DFT results

Compound, Case, Functional, Remark, Stable charge with the Fermi level at the VBM of monoclinic HfO2 [e], Stable charge with the Fermi level at the CBM of monoclinic HfO2 [e]
Sc on Hf's site near the interface of monoclinic HfO2(001) on amorphous SiO2, "1.1 Å into the monoclinic HfO2 from interface 2, at a site bonded to 7 O", TASK, one site in one model; shallow levels aren't counted, 1, -1